First-principles data

| Compound | Symmetry | System | Functional | Remark | Result |
|---|---|---|---|---|---|
| tetragonal HfZrO₄ (110) surface | #88 | slab thickness = 7.1 Å | HSE06@PBE | - | E_vac − E_VBM 7.00 eV |
| GaAlO3 | R32 | - | DFT-PBEsol | - | heat of formation -2.50 eV per atom |
| LiGe | I41/amd | (001) surface, 17.1 Å film | DFT-PBEsol | - | mean nearest-neighbour distance 2.681 Å; geometric slab thickness excluding atomic radii 15.68 Å; minimum interatomic distance 2.622 Å |
| HfTiSi2 | Pmn21 | (100) surface, 5.6 Å film | revPBE | doubtful: it includes the strain energy of another functional's geometry | surface formation energy 1.79 J/m2 |
| trigonal CaZn₂As₂ | #164 | - | PET-MAD-S 1.6 (machine-learned potential) | - | heat of formation -0.81 eV per atom |
| tetragonal YPaO₄ (110) surface | #141 | slab thickness = 5.7 Å | r²SCAN0 | - | E_vac − E_VBM 6.04 eV |
| Ga2PSb | P3m1 | (11-20) surface, 6.1 Å film | DFT-PBE | doubtful: it includes the strain energy of another functional's geometry | surface formation energy 0.43 J/m2 |
| rhombohedral Ga₅PAs₄ (112̄0) surface | #160 | slab thickness = 4.0 Å | PET-MAD-S 1.6 (machine-learned potential) | - | surface formation energy 0.58 J/m2 |